Ti2Pt2GeSi (space group P-4m2) (-0.75% biaxial strain in the (001) plane) was studied in DFT-PBEsol, where its V/N equals 16.8 Å³ per atom.
Ge6 Pd7 Ti4 (space group Im$\bar{3}$m) was studied in PET-OMat-S (machine-learned potential) (remark: without LO-TO splitting), where its highest-frequency Γ mode without LO–TO splitting equals 239 cm^-1.
La2 O2 Se1 (space group P$\bar{3}$m1) (-0.5% (10$\bar{1}$0) biaxial strain) was studied in DFT-r2SCAN, where its hole effective mass (harmonic mean over directions) equals 1.023 m_0, its ΔE vs. the undeformed cell equals 0.671 meV per atom and its mean biaxial stress (tension positive) equals -0.834 GPa.
4H-SiC (uniaxial [1$\bar{1}$00] strain of +1.6%) was studied in PW91, where its theoretical bandgap equals 2.18 eV. Measurements on unstrained SiC (4H, P63mc) find a band gap of 3.1 eV (298 K).